Computed values

crystal & system & method & remark & dissociation energy at 0 K [eV] \\
\hline
gas-phase bond fission of C$_2$H$_3$Cl yielding CHClCH + H & parent molecule: chloroethylene & CCSD(T)//ωB97X-D3(BJ) & not checked against measurements & 4.77 \\
cleavage of the GeH$_2$(NH$_2$)–NH$_2$ bond in gas-phase GeH$_2$(NH$_2$)$_2$ & - & r2SCAN-D4//ωB97X-D3(BJ) & not checked against measurements & 3.32 \\
gas-phase dissociation BCl2(NEt2) → BCl2 + NEt2 & - & B2GP-PLYP-D3(BJ)//ωB97X-D3(BJ) & not checked against measurements & 5.35 \\
the gas-phase dissociation CdMe2 → CdMe + CH3 & - & r2SCAN-D4//ωB97X-D3(BJ) & not checked against measurements & 2.43 \\
the gas-phase dissociation ZnS → Zn + S & - & B2GP-PLYP-D3(BJ)//ωB97X-D3(BJ) & not checked against measurements & 1.35 \\
gas-phase bond fission of PtOF$_2$ yielding PtOF + F & - & B2GP-PLYP-D3(BJ)//ωB97X-D3(BJ) & not checked against measurements; a ground state's spin is unsure & 2.57 \\
gas-phase dissociation PhOMe → Ph + OCH3 & parent molecule: anisole & ωB97M-V//ωB97X-D3(BJ) & not checked against measurements & 4.30 \\
the gas-phase dissociation Pt(CO)2(NCMe) → Pt(CO)2 + MeCN & NCMe: acetonitrile & B2GP-PLYP-D3(BJ)//ωB97X-D3(BJ) & not checked against measurements & 0.46 \\
the gas-phase dissociation GeMe(SiH3) → GeMe + SiH3 & - & r2SCAN-D4//ωB97X-D3(BJ) & not checked against measurements & 2.26 \\
gas-phase bond fission of SeH(NCO) yielding Se(NCO) + H & - & B2GP-PLYP-D3(BJ)//ωB97X-D3(BJ) & not checked against measurements & 2.90 \\
the gas-phase dissociation Mo(CO)2(PMe3) → Mo(CO)(PMe3) + CO & - & ωB97M-V//ωB97X-D3(BJ) & not checked against measurements; far from the other functionals & 2.37 \\
the gas-phase dissociation HiPr-fmd → (CH3)2CHNCHNH + iPr & parent molecule: N,N'-diisopropylformamidine & B2GP-PLYP-D3(BJ)//ωB97X-D3(BJ) & not checked against measurements & 3.47 \\
gas-phase bond fission of SeO$_2$Cl yielding SeOCl + O & - & r2SCAN-D4//ωB97X-D3(BJ) & not checked against measurements & 2.65 \\
gas-phase bond fission of MoF$_2$Cl$_2$ yielding MoFCl$_2$ + F & - & r2SCAN-D4//ωB97X-D3(BJ) & not checked against measurements & 4.83 \\
cleavage of the SbH$_2$–NCO bond in gas-phase SbH$_2$(NCO) & - & r2SCAN-D4//ωB97X-D3(BJ) & not checked against measurements & 3.05 \\
gas-phase bond fission of AsO$_2$(OH) yielding AsO(OH) + O & - & B2GP-PLYP-D3(BJ)//ωB97X-D3(BJ) & not checked against measurements & 2.81 \\